Simulation summary

optB88-vdW run on BaNiSi (space group P4/nmm) (remark: doubtful: it includes the strain energy of another functional's geometry) finished: formation enthalpy = -0.49 eV per atom